DFT results

Q: What does DFT (r2SCAN) give for Mg₂Zn₃S₂Te₃ (R3m)?
A: The length of lattice vector a is 4.203 Å, the c lattice constant is 51.90 Å, the ρ is 4.339 g/cm3 and the average nearest-neighbor distance is 2.492 Å.

Task: estimate the DFT-PBEsol result for Ti₂HfTaC₂N₂ (C2/m).
Answer: volume per atom 10 Å³ per atom

Q: What does DFT (LDA) give for Sr₂SnI₆ (R3̄m)?
A: The ΔHf is -1.8 eV per atom.

Task: estimate the mTASK result for CdCr2GeO6 (R3).
Answer: maximum atom-resolved spin moment 3.142 Bohr magnetons